Calculated properties

We ran HSE on the Hf5Fe4Ga (101) surface in P4/mmm (9.2 Å film) (remark: doubtful: it includes the strain energy of another functional's geometry) and found that its E_surf is 1.9 J/m2.
When the Pb4O2SBr2 (010) surface in C2/m (6.1 Å film) is calculated with HSE, the E_surf is 0.4 J/m2.
We ran HSE on the LiTlZnSe2 (010) surface in C2/m (4.1 Å film) and found that its E_surf is 0.3 J/m2.
We ran GGA-PBEsol on the (101) surface of VMo4Ir5 in P4/mmm (10.8 Å film) and found that its E_surf is 3.4 J/m2.
When the LaCrS3 (010) surface in Pnma (7.5 Å film) is calculated with HSE, the E_surf is 0.9 J/m2.
When the Au2Ag (100) surface in Pnma (8.7 Å film) is calculated with vdW-DF-C09, the E_surf is 1.6 J/m2.
We ran vdW-DF-cx on the HfPtZn (100) surface in Cmcm (8.6 Å film) (remark: doubtful: it includes the strain energy of another functional's geometry) and found that its E_surf is 2.4 J/m2.
When the ordered Sc0.4In0.2Ga0.4N (001) surface in C2/m (9.9 Å film) is calculated with r²SCAN, the E_surf is 2.0 J/m2.
When the K2NiF4-type calcium orthosilicate (001) surface in I4/mmm (17.4 Å film) is calculated with r²SCAN, the E_surf is 0.9 J/m2.
When the MgHfSb (001) surface in P4/nmm (7.3 Å film) is calculated with r²SCAN+SOC, the E_surf is 0.6 J/m2.
When the TaMo8 (110) surface in I4/mmm (13.3 Å film) is calculated with SevenNet-0 (machine-learned potential), the E_surf is 2.5 J/m2.
We ran PET-MAD-S 1.6 (machine-learned potential) on the CsBeF3 (100) surface in P2_12_12_1 (9.6 Å film) (remark: doubtful) and found that its E_surf is 0.3 J/m2.